Calculated properties

- Nb₃Sb₂Te₅ (space group I4̄3m): Meep, on r2SCAN with the gap of HSE06 wire-grid polarizer extinction ratio at 365 nm 47.0 dB, WGP transmittance at 365 nm 60 %
- Dy₁₂Pb₃SnB₄ (space group Im3̄m): Meep, on r2SCAN wire-grid polarizer extinction ratio at 365 nm 41.1 dB, WGP transmittance at 365 nm 64 %
- Cr₂N (space group P2₁/c): Meep, on r2SCAN wire-grid polarizer extinction ratio at 365 nm 32.7 dB, WGP transmittance at 365 nm 65 %
- TiTa3Re4 (space group Im-3m): Meep, on r2SCAN wire-grid polarizer extinction ratio at 365 nm 51.4 dB, WGP transmittance at 365 nm 59 %
- PtRh₃O₇ (space group P1̄): Meep, on r2SCAN with the gap of HSE06 wire-grid polarizer extinction ratio at 365 nm 24.6 dB, WGP transmittance at 365 nm 67 %
- WCoB (space group Pnma), gap: HSE06, wavelength: 365, period: 100, width: 30, height: 150: Meep, on PBEsol wire-grid polarizer extinction ratio at 365 nm 39.3 dB, WGP transmittance at 365 nm 64 %
- half-Heusler ScPtSb (space group F4̄3m), gap: HSE06, wavelength: 365, period: 100, width: 30, height: 150: Meep, on PBEsol with the gap of HSE06 wire-grid polarizer extinction ratio at 365 nm 47.4 dB, WGP transmittance at 365 nm 60 %
- HfZrRh2Sb2 (space group P-4m2): Meep, on r2SCAN with the gap of HSE06 wire-grid polarizer extinction ratio at 365 nm 50.3 dB, WGP transmittance at 365 nm 58 %